Calculated properties

Compound & Space group & System & Theory & Remark & Surface energy [J/m2] \\
\hline
SnCd$_{2}$SiP$_{4}$ & I$\bar{4}$, No. 82 & (100) surface, thickness t = 11.5 Å & r2SCAN+SOC & doubtful: it includes the strain energy of another functional's geometry & 0.90 \\
Sr2SiO4 & Fddd & (001) surface, 6.4 Å film & SevenNet-l3i5 (machine-learned potential) & - & 0.69 \\
InCo$_{4}$S$_{8}$ & F$\bar{4}$3m, No. 216 & (001) surface, thickness t = 4.8 Å & r2SCAN & doubtful: it includes the strain energy of another functional's geometry & 0.39 \\
PtSrAs & P$\bar{6}$m2, No. 187 & (11$\bar{2}$0) surface, thickness t = 6.4 Å & HSE06 & doubtful: it includes the strain energy of another functional's geometry & 1.01 \\